With DFT-HSE06, we obtain for SiC [P3m1] a calculated E_g (direct) of 3.923 eV. As measured, SiC (3C, F-43m) has a smallest direct gap of 5.8 eV (X5v-X1c critical point transition, assigned with band calculation, reflectivity).
Calculations on zinc blende Si₀.₅Ge₀.₅ ((001) plane strained biaxially by -2.4%) with DFT-PBEsol yield an average volume per atom of 20.8 Å^3/atom.